DFT results

* BeHgTe2 [P-4m2]: r2SCAN and r2SCAN+rVV10 low-frequency dielectric constant 15.2
* Mo2CuSbO8 [C2/c]: DFT-r2SCAN low-frequency dielectric constant 24.6